Simulation summary

Q: What does HSE06 give for Zr2TiAl3 (space group P63/mmc)?
A: The computed electronic band gap is 0.00 eV.

Q: What does HSE06 give for ordered In0.2Al0.8N (space group I4/m)?
A: The volume is 9.2 A^3/atom.

Q: What does BLYP give for a W atom occupying a Pb lattice site (W_{Pb}) in B1 lead(II) sulfide (1 in 16) (remark: doubtful: the moment doesn't fit the electron count, so bands are partly filled on this k-mesh)?
A: The total magnetic moment per cell is 3.28 μB and the maximum local spin moment is 2.244 μB.

Task: estimate the HSE12 result for the Sb2Ti8Zn(110) surface (space group C2/m) (7.8 Å film) (remark: doubtful: it includes the strain energy of another functional's geometry).
Answer: surface energy 1.86 J/m^2

Q: What does HSE06 give for an Ag atom occupying a Zr lattice site (Ag_{Zr}) in rock-salt zirconium mononitride (space group Fm-3m) (1 in 27)?
A: The ΔE_sub is 5.09 eV.

Q: What does LDA give for the As2K2Pt(100) surface (space group Cmcm) (9.5 Å film) (remark: doubtful: it includes the strain energy of another functional's geometry)?
A: The surface energy is 0.47 J/m^2.

Q: What does GAM give for a neutral Pd-on-Ge antisite defect (Pd_{Ge}) in Ge2La3PdSn3 (space group P31m) (27-atom cell, from the pure elements) (remark: doubtful: it includes the strain energy of another functional's geometry)?
A: The E_form is -0.10 eV.

Q: What does mBEEF give for a Hf atom occupying a Pd lattice site (Hf_{Pd}) in In3Pd2 (space group P-3m1) (1 in 12)?
A: The density of states within about 0.4 eV of the Fermi energy is 0.327 states/eV per atom.

Q: What does r2SCAN+SOC give for a neutral native Sr interstitial (Sr_{i}) in Ge4IrPt3Sr2 (space group P-4m2) (30-atom cell)?
A: The density of states within about 0.4 eV of the Fermi energy is 0.374 states/eV per atom.

Q: What does HSE06 give for a neutral vacancy on the P sublattice (V_{P}) (site 1 of 4) in BGaIn2P4 (space group Pm) (32-atom cell, from the pure elements) (remark: doubtful: it includes the strain energy of another functional's geometry)?
A: The E_form is 0.88 eV.

Task: estimate the r2SCAN result for a neutral Ge-on-W antisite defect (Ge_{W}) in Ge4Ru3W (space group R3) (32-atom cell, from the pure elements).
Answer: E_form 1.32 eV

Task: estimate the PBEsol result for a Hg atom occupying an Al lattice site (Hg_{Al}) in AlF5H2K2O (space group Cmcm) (1 in 4).
Answer: total magnetic moment per cell 1 μB and maximum local spin moment 0.327 μB

Q: What does HSE06 give for δ-Al3Pd2 (space group P-3m1)?
A: The volume is 15.9 A^3/atom.

Q: What does HSE06 give for the ordered Hf0.25Zr0.75N(110) surface (space group P4/mmm) (4.5 Å film) (remark: doubtful)?
A: The density of states within about 0.2 eV of the Fermi energy is 0.322 states/eV per atom.

Q: What does BLYP give for the ordered PbS0.2Se0.6Te0.2(100) surface (space group I4mm) (6.5 Å film)?
A: The valence band maximum below the vacuum level is 4.30 eV.

Task: estimate the r2SCAN result for a Ni atom occupying a Zn lattice site (Ni_{Zn}) in Al3Nb2Zn (space group P63/mmc) (1 in 6).
Answer: a-axis lattice constant 5.129 Å, unit-cell parameter c 8.076 Å, doped-site bond distance d_avg, averaged over the 6 nearest neighbours 2.419 Å and volumetric strain based on volume per atom -0.618 %

Task: estimate the HSE06 result for PdPtS4 (space group P21/c).
Answer: computed largest spacing between adjacent energy levels near the Fermi level 1.319 eV and computed gap between the highest occupied and lowest unoccupied levels 1.319 eV

Q: What does r2SCAN give for a neutral vacancy on the Au sublattice (V_{Au}) (next to 1 Au and 2 Ga) in Au3GaSr2 (space group Pmm2) (24-atom cell)?
A: The density of states within about 0.4 eV of the Fermi energy is 0.494 states/eV per atom.

Q: What does BEEF-vdW give for the As3Ga2In(110) surface (space group C2221) (16.5 Å film)?
A: The computed electronic band gap is 0.91 eV.

Task: estimate the PBEsol result for a neutral In-on-vanadium antisite defect (In_{V}) in InNi5V (space group P4/mmm) (28-atom cell).
Answer: density of states within about 0.4 eV of the Fermi energy 0.619 states/eV per atom

Q: What does PET-MAD-S 1.6 (machine-learned potential) give for a neutral native Zn interstitial (Zn_{i}) in Pt7Sr3Zn2 (space group C2/m) (48-atom cell, from the pure elements)?
A: The E_form is 2.92 eV.

Q: What does LDA give for BrI2La (space group Cmcm) (remark: doubtful: it includes the strain energy of another functional's geometry)?
A: The formation energy is -2.05 eV atom⁻¹.

Task: estimate the r2SCAN result for a Lu atom occupying a Nb lattice site (Lu_{Nb}) in beta-niobium subcarbide (1 in 18).
Answer: density of states within about 0.4 eV of the Fermi energy 0.516 states/eV per atom

Q: What does HSE06+D3(BJ) give for a nanosheet of Bi2PoSe2 (space group R3m) (2 layers)?
A: The effective mass of electrons is 0.09 m₀.

Q: What does HSE06 give for a Pb atom occupying an Al lattice site (Pb_{Al}) in Al2NSc6 (space group Fm-3m) (1 in 8)?
A: The density of states within about 0.4 eV of the Fermi energy is 0.698 states/eV per atom.

Q: What does r2SCAN+rVV10 give for AlNiPdRh (space group F-43m)?
A: The density of states within about 0.4 eV of the Fermi energy is 0.817 states/eV per atom, the degree of spin polarisation around E_F is -68.80 % and the maximum local spin moment is 0.839 μB.

Q: What does vdW-DF-cx give for the La2LiO6Sb(010) surface (space group P21/c) (8.6 Å film)?
A: The valence band maximum below the vacuum level is 5.47 eV.

Q: What does HSE06 give for Ba2Pb4HfO8 (space group I4/mmm) (remark: doubtful: the cell and its end members may not have kept one structure)?
A: The ΔE_mix vs. Fm-3m Ba6HfO8 and Fm-3m Pb6HfO8 is -11.99 meV/atom.

Task: estimate the rVV10 result for S4SnV (space group Pmn21).
Answer: volume 21.3 A^3/atom

Task: estimate the r2SCAN+D3(BJ) result for Cl2LuO2Yb (space group P2/m).
Answer: volume 18.1 A^3/atom

Task: estimate the EAM (force field) result for the Al6Ni(0001) surface (space group R-3) (11.2 Å film).
Answer: surface energy 1.05 J/m^2

Task: estimate the PBEsol result for GaMn2W (space group P4/mmm).
Answer: longitudinal wave speed c_L in a polycrystal 5.808 km/s, S-wave velocity of the polycrystalline material 3.178 km/s and θ_D from elastic constants 454.4 K